At the r2SCAN level, an O atom (bonded to 2 In and 1 Zn; 2.78 Å from the defect) at an O vacancy holding two H (charge 0; as two H on metals; the missing O was bonded to 2 In, 1 Ga and 1 Zn; nearest metals Zn at 2.0 Å, Ga at 2.4 Å, In at 2.5 Å, In at 2.5 Å and Ga at 3.3 Å) in amorphous InGaZnO4 of low density (4.75 g/cm³) (remark: such values missed their lab check; a learned potential made the glass) shows a quadrupole coupling C_Q of ¹⁷O of 5.10 MHz and a field-gradient asymmetry η of 0.87.